Simulation summary

amorphous InGaZnO<sub>4</sub> (a-InGaZnO<sub>4</sub>), O atom (bonded to 2 In and 1 Ga; 3.65 Å from the defect) at an O vacancy holding two H (charge +2; as one H on metal and a hydroxyl; the missing O was bonded to 2 In and 1 Zn; nearest metals In at 2.0 Å, In at 2.3 Å, Zn at 2.7 Å, Ga at 3.4 Å and Ga at 3.6 Å)
functional: r2SCAN meta-GGA
remark: not checked against measurements; a learned potential made the glass; the structure isn't a minimum in HSE06; without the cell's charged background, about 0.2 eV higher per unit of positive charge; with the core hole its sign may differ
O 1s XPS binding energy shift (initial-state approximation) referenced to the mean of all O sites in the defect-free film: 0.14 eV
initial-state contribution to the O 1s binding energy shift, referenced to the same atom with no defect present: 0.15 eV

low quartz (silica), V<sub>O</sub>–H<sub>i</sub>, charge 0, spin 1/2, about C1 symmetry, nucleus: O with 2 Si at 1.62 to 1.64 Å, 1.64 Å from the atom with the most spin
functional: DD-PBE0 on HSE06 geometries
remark: this charge is never the stable one
isotropic ¹⁷O hyperfine constant A<sub>iso</sub>: -51.0 MHz
anisotropic ¹⁷O hyperfine coupling constant b (A∥ = a + 2b): -12.0 MHz
¹⁷O NQCC: -4.83 MHz
∫(ρ↑ − ρ↓) dV over the atom's Voronoi cell: 0.070 electrons